PBEsol on HSE06 geometries gives the point defect W_Ga in cubic AsGa (charge 0, spin 1/2, about D2d symmetry, nucleus: As with 4 Ga at 2.45 to 2.46 Å, 4.7 Å from the atom with the most spin, mean of 4 alike) (remark: the ground state is unsure) a quadrupole coupling eQVzz/h of ⁷⁵As of -3.96 MHz and a net spin on the atom (in its Voronoi cell) of 0.001 electrons.